Q: What does r2SCAN meta-GGA give for K2NaIrF6 [I4/m]?
A: The formation energy is -2.5 eV atom⁻¹.

Task: estimate the r2SCAN meta-GGA result for Y2MgNi [P4/mmm].
Answer: formation energy -0.2 eV atom⁻¹

Q: What does r2SCAN meta-GGA give for CmCr2B6 [Immm]?
A: The formation energy is -0.5 eV atom⁻¹.

Task: estimate the r2SCAN+rVV10 result for Lu2Se3 [Fddd].
Answer: formation energy -2.1 eV atom⁻¹

Q: What does r2SCAN+rVV10 give for Rb2RuBrCl5 [I4mm]?
A: The formation energy is -1.5 eV atom⁻¹.

Task: estimate the r2SCAN meta-GGA result for Ra2Y(BO3)2Cl [P21/m].
Answer: formation energy -3.1 eV atom⁻¹

Q: What does r2SCAN meta-GGA give for Sc5Si6 [Cmmm]?
A: The formation energy is -0.8 eV atom⁻¹.

Task: estimate the r2SCAN+rVV10 result for Pr5C2Br8 [P-1].
Answer: formation energy -1.8 eV atom⁻¹